## Si dangling bond (backed by three O) near the interface of SiO2 on Si(001) under 1.5% biaxial tension, 3.6 Å into the amorphous SiO2 from interface 2
DFT-HSE06 results
remark: one site in one model; shallow levels aren't counted
equilibrium charge state for any Fermi level position in the Si gap: 0.00 e

## O vacancy close to the Si(001)/Si₄O₅N₂ interface, 2.8 Å into the amorphous Si4O5N2 from interface 1, at a site bonded to 2 Si
TASK results
remark: one site in one model; shallow levels aren't counted; includes a wider rearrangement of the stack
equilibrium charge state for any Fermi level position in the Si gap: 0.00 e